DFT results

At the r2SCAN meta-GGA level, V_O + H near the interface of a-HfO2 on a-Al2O3 (0.1 Å deep in a-Al2O3, measured from interface 1) (remark: one site in one model; not checked against measurements) shows a binding energy (positive if bound) relative to a free H atom (charge 0 before and after) of 3.00 eV, a binding energy (positive if bound) relative to a free H atom (charge -1 before and after) of 3.23 eV and a binding energy (positive if bound) relative to a free H atom (Fermi level at the CBM of amorphous HfO2) of 3.23 eV. At the HSE06 hybrid DFT level, a substitutional Os dopant (Os_C) in diamond (C) (charge -1, spin 1/2, about C3v symmetry, nucleus: C with 4 C at 1.49 to 1.56 Å, 2.7 Å from the atom with the most spin, mean of 3 alike) shows a principal ¹³C hyperfine value (smallest in size) of 14.8 MHz, a principal ¹³C hyperfine value (middle in size) of 15.0 MHz, a principal ¹³C hyperfine value (largest in size) of 18.6 MHz and a core-polarization part of the isotropic ¹³C hyperfine coupling of -0.18 MHz. At the r2SCAN meta-GGA level, interstitial H near the interface of HfO2 on Ge(001) (0.5 Å into the Ge from interface 2, the lower (001) face of Ge against HfO2, bonded to 1 O at charge +1, bonded to 1 O at charge -1) (remark: one site in one model; one charge is only metastable; its depth differs with its charge; the same calculation in HSE06 missed its lab check) shows a transition level above valence band of Ge (+1/0) of 2.81 eV. According to rev-vdW-DF2, HCO on the (111) surface of iridium precovered with 2.9 CH2CHCH2 species per nm² (surface cell area 1.03 nm²) (remark: this method missed its lab check on clean surfaces) has a formation energy (against CH4(g), H2O(g) and H2(g)) of 1.17 eV and a change in adsorption energy from the clean surface (positive if weaker) of 0.03 eV. At the rev-vdW-DF2 level, O absorbed interstitially beneath the Ni-terminated (100) surface of δ-phase Ni2Si (in the b < a < c setting, O surface density 1.9 atoms/nm², most stable site at depth d, 2.15 Å ≤ d ≤ 4.3 Å) shows a largest displacement of a host atom of 0.41 Å and a strain energy of the host lattice of 1.36 eV. According to r2SCAN meta-GGA, Si on C's site near the interface of SiO2 on the polar faces of 4H-SiC (model 3) (5.8 Å into the 4H-SiC from interface 2, the C face, (000-1), of 4H-SiC against SiO2, at a site bonded to 4 Si) (remark: one site in one model; the same calculation in HSE06 missed its lab check) has an effective correlation energy U (charge +1) of 0.40 eV. According to HSE06 hybrid DFT, a Ta atom occupying a Zr lattice site next to a Cl atom occupying an O lattice site (Ta_Zr–Cl_O) in m-ZrO2 (charge +1, spin 1/2, on the O site with 3 Zr at a mean 2.09 Å, about C1 symmetry, nucleus: Zr with 7 O at 2.05 to 2.26 Å, 3.49 Å from the atom with the most spin) (remark: hardly checked against measurements for such a metal; the isotropic part is numerically unsure by about 3 MHz; the isotropic part lacks core polarization) has an isotropic ⁹¹Zr hyperfine coupling a of -8.03 MHz. According to transition-state theory with Eckart tunneling on ωB97M-V//ωB97X-D3(BJ), the gas-phase ligand exchange Cu(acac)2 + SiH2I2 → Cu(acac)I + SiH2IOC(CH3)(CHC(CH3)(O)) (acac: acetylacetonate) (remark: not checked against measurements; part of the path wasn't followed, so the barrier may be higher) has a log10 of the reaction probability per collision (100 °C, high-pressure limit) of -10.5, a log10 of the reaction probability per collision (200 °C, high-pressure limit) of -9.7, a log10 of the reaction probability per collision (300 °C, high-pressure limit) of -9.1 and a log10 of the reaction probability per collision (400 °C, high-pressure limit) of -8.7. According to HSE06 hybrid DFT, In_i near the a-HfO2/a-In3GaZn2O8 interface (5.3 Å into the amorphous HfO2 from interface 1, bonded to 6 O at charge +3, bonded to 1 Hf + 4 O at charge +1, Fermi level at the VBM of amorphous In3GaZn2O8, against tetragonal In) (remark: one site in one model; includes a wider rearrangement of the stack; the defect moves or rebonds away from this site; not converged with the cell's size; its depth differs with its charge; a hybrid's energy for a metal is a doubtful reference; not checked against measurements) has a formation energy (charge +3) of -3.78 eV. At the DD-PBE0 on HSE06 geometries level, a Zn atom occupying an Al lattice site next to a C atom occupying an Al lattice site (Zn_Al–C_Al) in α-Al2O3 (#167) (charge -1, spin 1/2, about C1 symmetry, nucleus: Al with 6 O at 1.75 to 2.06 Å, 3.1 Å from the atom with the most spin) (remark: the isotropic part lacks core polarization) shows an isotropic ²⁷Al hyperfine coupling a of 21.3 MHz and an axial ²⁷Al hyperfine coupling b (A∥ = a + 2b) of 1.89 MHz. At the DD-PBE0 level, oxygen vacancy in 1:1:1 amorphous In-Sn-Zn oxide (In:Sn:Zn cation ratio) (23 potential electron traps sampled, Fermi level at the conduction band bottom) (remark: a learned potential made the glass; not checked against measurements) shows a share of sites whose stable charge is +2 of 70 % and a share of sites whose stable charge is 0 of 30 %. According to r2SCAN meta-GGA, an Re atom occupying an Ru site in amorphous Ru50Zr50 (sample mean, one value per site) (remark: this method missed its lab check; a learned potential made the glass; sites were chosen for an easy hop of the host's atom) has an activation energy of the vacancy hop relative to Ru's own (barrier difference less binding) of 0.26 eV. At the r2SCAN meta-GGA level, Mo in an interstitial position (Mo_i) in Si2CN4 (#41) shows a distance from the Mo atom to its nearest neighbour, N (charge +3) of 2.15 Å, a distance from the Mo atom to its nearest neighbour, N (charge +2) of 2.02 Å, a distance from the Mo atom to its nearest neighbour, N (charge +1) of 2.01 Å, a distance from the Mo atom to its nearest neighbour, N (charge 0) of 2.02 Å, a distance from the Mo atom to its nearest neighbour, C (charge -1) of 2.10 Å and a distance from the Mo atom to its nearest neighbour, C (charge -2) of 2.03 Å. At the r2SCAN meta-GGA level, a La atom occupying a Si lattice site (La_Si) in NiSi2 (#225) shows a Bader charge of La of 1.15 e, a magnetic moment of La of 0 μB, a relaxation volume of 26.0 Å³, a shortest La-Ni distance of 2.58 Å and a shortest La-Si distance of 2.86 Å. At the r²SCAN on HSE06 geometries level, a vanadium atom occupying a Si lattice site next to a P atom occupying a Si lattice site in 4H-SiC (#186) (4H polytype, charge +1, spin 1/2, on the quasi-cubic site of Si and the quasi-cubic site of Si, about C1 symmetry, nucleus: Si with 4 C at 1.87 to 1.89 Å, 3.15 Å from the atom with the most spin) (remark: the isotropic part lacks core polarization) shows an isotropic ²⁹Si hyperfine coupling a of -33.2 MHz and an axial ²⁹Si hyperfine coupling b (A∥ = a + 2b) of -1.94 MHz. According to LAK on r²SCAN geometries, an O atom (bonded to 2 In and 2 Ga; 2.70 Å from the defect) at interstitial H (charge -1; as H on metal; nearest metals Ga at 1.7 Å, In at 2.2 Å, In at 2.8 Å, Ga at 2.9 Å and Ga at 3.1 Å) in amorphous In-Ga-O with In:Ga = 2:1 (remark: such values missed their lab check; a learned potential made the glass; the structure isn't a minimum in HSE06; usually not the lowest form at this charge; the sign means little, as η is near 1) has a quadrupole coupling C_Q of ¹⁷O of -2.80 MHz. According to r2SCAN meta-GGA, migration of the Li interstitial in rhombohedral LaAlO3 (#167) (path: the lowest for long-range travel, charge +1) (remark: rough, as the host's stress is far from linear; depends on the cell's size; not checked against measurements) has a lowest principal value of the saddle's elastic dipole less the ground state's orientation average (positive if it expands the crystal) of -7.0 eV, a middle principal value of the saddle's elastic dipole less the ground state's orientation average (positive if it expands the crystal) of -3.7 eV and a highest principal value of the saddle's elastic dipole less the ground state's orientation average (positive if it expands the crystal) of 20.8 eV. According to r²SCAN+rVV10, an F atom (in F4W; bonded to W) of the adsorbed product of the step WF5* → WF4* + F* (earlier: WF6 dissociates at its bond to F) on W(110) (clean surface) (coverage 0.88 × 10¹⁴ cm⁻²) (remark: the product may have lower forms) has a bond length F-W of 1.85 Å and a height above the adsorbate-free surface's top heavy atom of 3.2 Å. At the r2SCAN meta-GGA level, an In atom (bonded to 5 O; 3.59 Å from the defect) at interstitial H (charge -1; as a hydroxyl; nearest metals Zn at 2.4 Å, In at 2.5 Å, Zn at 2.6 Å, In at 2.8 Å and In at 3.1 Å) in amorphous In-Zn-O with In:Zn = 2:1 (remark: not checked against measurements; a learned potential made the glass; metals trap two of the electrons, and in HSE06 such forms are almost never as stable as charge +1; includes a lasting rearrangement of the glass; without the cell's charged background, about 0.2 eV higher per unit of positive charge; with the core hole its sign may differ) shows an initial-state In 1s binding-energy shift (relative to its element's mean in the defect-free film) of -0.21 eV and an initial-state In 1s binding-energy shift (relative to the same atom without the defect) of -0.22 eV. According to PBEsol with a finer k-mesh on r²SCAN+rVV10 geometries, a zero-bias MIM junction of FE HfO2(111) (Pca2_1) with Ru(0001) on both sides (6 cation planes thick, hcp Ru strained to fit the film, abrupt single-domain model, polarization counted from cubic fluorite, with 1/2 N added for each outermost cation at its top interface, polarized toward the top interface) (remark: the same calculation in HSE06 missed its lab check) has an electron barrier (interface that the polarization points away from) of 1.88 eV, an electron barrier (interface that the polarization points toward) of 2.22 eV, a hole barrier (interface that the polarization points away from) of 2.52 eV and a hole barrier (interface that the polarization points toward) of 2.18 eV. According to B3LYP-D4/C-PCM, the intermediate in the aqueous oxidation of the Si-Si bond of SiHF2-SiH3 (a cluster model of silicon) by H2SO5 (3 further explicit waters, etchant at 1 mol/L, its parts already together, multistep oxidation; at this point: adduct) has a Si-Si distance (bond to the leaving group) of 2.365 Å, a Si-O distance (new bond) of 1.934 Å and an angle between the new bond and the bond to the leaving group of 82 degrees. According to r2SCAN meta-GGA, a Zn atom (neighbours O at 1.88, 2.01 and 2.02 Å; H at 1.63 Å; nearest metal Zn at 2.72 Å; 1.63 Å from the defect) at an O vacancy with one H 3.4 Å away (charge -1; as H on metal; the missing O was bonded to 1 Ga and 2 Zn; the metals nearest to the vacant site are Zn at 1.6 Å, Zn at 1.7 Å, Zn at 2.1 Å, Zn at 2.2 Å and Zn at 3.3 Å) in amorphous In-Ga-Zn oxide (In:Ga:Zn = 1:1:4) (remark: not checked against measurements; a learned potential made the glass; it may ionize in a larger cell; metals trap two of the electrons, and in HSE06 such forms are almost never as stable as charge +1; includes a lasting rearrangement of the glass; without the cell's charged background, about 0.2 eV higher per unit of positive charge; with the core hole its sign may differ) has an initial-state Zn 1s binding-energy shift (relative to its element's mean in the defect-free film) of 0.49 eV and an initial-state Zn 1s binding-energy shift (relative to the same atom without the defect) of 0.58 eV. According to PBEsol on HSE06 geometries, H in an interstitial position next to a Nb atom occupying a Hf lattice site (H_i–Nb_Hf) in m-HfO2 (charge +1, spin 1/2, about C1 symmetry, nucleus: Nb with 7 O at 2.05 to 2.20 Å and 1 H at 2.33 Å, part of the defect and with the most spin) has a net spin on the atom (in its Voronoi cell) of 0.686 electrons. At the r2SCAN meta-GGA level, an Y atom occupying an Al lattice site next to a B atom occupying an Al lattice site (Y_Al–B_Al) in AlN (lowest formation energy configuration for each q) (remark: not checked against measurements) shows a lowest principal value of the elastic dipole (positive if it expands the crystal) (charge +1, Fermi level at the valence band top) of 3.9 eV, a middle principal value of the elastic dipole (positive if it expands the crystal) (charge +1, Fermi level at the valence band top) of 11.4 eV and a highest principal value of the elastic dipole (positive if it expands the crystal) (charge +1, Fermi level at the valence band top) of 17.5 eV.